Calculations on BeInPO4 (Pna21) with DFT (r2SCAN) yield a m*h,∥c of 0.71 m_0, a b-axis hole effective mass of 2.1 m_0 and a mh* along a of 2.3 m_0.

With r²SCAN+rVV10, we obtain for C₁₂H₁₅N₅O₅ (P1̄) a mh* (4° from c*) of 5.0 m_0, a hole effective mass at 8° from the b axis of 11 m_0 and a hole effective mass mh* at 9° from the (100) normal of 25 m_0.

Calculations on Rb2CaHg2Se4 (C2/m) with r²SCAN+rVV10 yield a mh at 12° to [001] of 0.78 m_0, a b-axis hole effective mass of 0.99 m_0 and a hole effective mass mh* at 12° from the (100) normal of 1.7 m_0.

Calculations on CuAu-ordered Ga2AsP (P-4m2) with DFT (r2SCAN) yield a hole effective mass mh* in the (001) plane of 0.38 m_0 and a m*h,∥c of 0.40 m_0.

Calculations on ZnMnO(PO4) (C2/c) with r²SCAN+U yield a mh at 2° to [001] of 1.7 m_0, a hole effective mass mh* at 2° from the (100) normal of 4.5 m_0 and a b-axis hole effective mass of 4.6 m_0.

Calculations on TlZnInF6 (Imma) with DFT (r2SCAN) yield a mh* along a of 0.91 m_0, a m*h,∥c of 2.8 m_0 and a b-axis hole effective mass of 4.9 m_0.

Calculations on C20H19NO4S (P1) with r²SCAN+rVV10 yield a m* of holes at 3° from the a-axis of 2.9 m_0 and a b-axis hole effective mass of 7.4 m_0.

Calculations on CsSnBi (P6₃mc) with r²SCAN+rVV10 yield a hole effective mass mh* in the (001) plane of 0.24 m_0 and a m*h,∥c of 0.14 m_0.

With DFT (r2SCAN), we obtain for NaZnPuO5 (C2/c) a m* of holes at 15° from the a-axis of 2.3 m_0, a b-axis hole effective mass of 2.8 m_0 and a mh* (15° from c*) of 6.9 m_0.

With r²SCAN+rVV10, we obtain for Ag₂SiSe₃ (Cmc2₁) a mh* along a of 0.39 m_0, a m*h,∥c of 1.5 m_0 and a b-axis hole effective mass of 2.7 m_0.

Calculations on MnAlBr₆ (C2/m) with r²SCAN+U+rVV10 yield a mh* along a of 5.4 m_0, a hole effective mass mh* normal to the (001) plane of 8.0 m_0 and a b-axis hole effective mass of 17 m_0.

With DFT (r2SCAN), we obtain for tetragonal CsTcO₄ a hole effective mass mh* in the (001) plane of 11 m_0 and a m*h,∥c of 22 m_0.

With r²SCAN+U, we obtain for WO(PO₄) (Fddd) a mh* along a of 1.6 m_0, a b-axis hole effective mass of 3.8 m_0 and a m*h,∥c of 4.0 m_0.

Calculations on LiCr₂TiO₆ (P1) with r²SCAN+U yield a mh at 23° to [001] of 1.9 m_0, an effective hole mass at 22 degrees from the direction perpendicular to the a–c plane of 3.4 m_0 and a m* of holes at 21° from the a-axis of 8.8 m_0.

Calculations on Hg3MnO2F6 (P-3m1) with r²SCAN+U+rVV10 yield a hole effective mass mh* in the (001) plane of 1.7 m_0 and a m*h,∥c of 18 m_0.

Calculations on Cs₃NdHo₂Se₆ (C2/m) with r²SCAN+rVV10 yield a mh* along a of 0.56 m_0, a b-axis hole effective mass of 0.56 m_0 and a hole effective mass mh* normal to the (001) plane of 3.9 m_0.

Calculations on LaZnB₅O₁₀ (P2₁/c) with DFT (r2SCAN) yield a b-axis hole effective mass of 11 m_0, a hole effective mass mh* at 5° from the (100) normal of 14 m_0 and a mh at 5° to [001] of 30 m_0.

With DFT (r2SCAN), we obtain for Ba₂Mg(BO₃)₂ (R3̄m) a hole effective mass mh* in the (001) plane of 1.1 m_0 and a m*h,∥c of 7.0 m_0.

With r²SCAN+U, we obtain for MnBO₃ (C2/c) a m* of holes at 10° from the a-axis of 0.85 m_0, a mh* (10° from c*) of 2.6 m_0 and a b-axis hole effective mass of 6.9 m_0.

Calculations on Li₂TlReBr₈ (P1̄) with r²SCAN+rVV10 yield a mh at 2° to [001] of 0.19 m_0 and a hole effective mass at 14° from [11̄0] of 3.1 m_0.

Calculations on Sr8Cr3N8 (C2/m) with DFT (r2SCAN) yield a b-axis hole effective mass of 1.9 m_0, a m* of holes at 4° from the a-axis of 3.1 m_0 and a mh* (4° from c*) of 4.0 m_0.

Calculations on Ca5GeSe6 (C2/m) with r²SCAN+rVV10 yield a hole effective mass at 11° from [101] of 1.4 m_0, a b-axis hole effective mass of 2.4 m_0 and a hole effective mass at 11° from [101̄] of 4.3 m_0.

Calculations on Sr₃TeO₆ (P2₁/c) with DFT (r2SCAN) yield a b-axis hole effective mass of 4.1 m_0, a mh* (20° from c*) of 5.2 m_0 and a m* of holes at 20° from the a-axis of 7.5 m_0.

With DFT (r2SCAN), we obtain for CuHgSeCl (Pbam) a m*h,∥c of 0.34 m_0, a b-axis hole effective mass of 1.5 m_0 and a mh* along a of 8.5 m_0.

Calculations on CaLaAgF₆ (P3) with DFT (r2SCAN) yield a hole effective mass mh* in the (001) plane of 22 m_0 and a m*h,∥c of 25 m_0.

Calculations on Hg₂ReO₅ (P1̄) with r²SCAN+rVV10 yield a hole effective mass at 14° from the b axis of 1.3 m_0, a m* of holes at 15° from the a-axis of 5.1 m_0 and a mh* (19° from c*) of 6.3 m_0.

Calculations on Na₂AgCaF₆ (P1) with DFT (r2SCAN) yield an effective hole mass at 5 degrees from the direction perpendicular to the a–c plane of 5.3 m_0.

With DFT (r2SCAN), we obtain for Ag2AlBS4 (I-4) a hole effective mass mh* in the (001) plane of 0.92 m_0 and a m*h,∥c of 2.3 m_0.

Calculations on Sr2GeP2 (P21/c) with r²SCAN+rVV10 yield a mh* (9° from c*) of 0.76 m_0, a m* of holes at 9° from the a-axis of 1.4 m_0 and a b-axis hole effective mass of 1.9 m_0.

Calculations on Mg₃₀AlVO₃₂ (P4/mmm) with r²SCAN+U yield a hole effective mass mh* in the (001) plane of 7.7 m_0 and a m*h,∥c of 4.8 m_0.

With r²SCAN+U, we obtain for ZnNiPdO₄ (Imma) a mh* along a of 0.82 m_0 and a b-axis hole effective mass of 9.2 m_0.

Calculations on Ba₃Pa₂O₅N₂ (I4/mmm) with DFT (r2SCAN) yield a hole effective mass mh* in the (001) plane of 4.4 m_0 and a m*h,∥c of 4.1 m_0.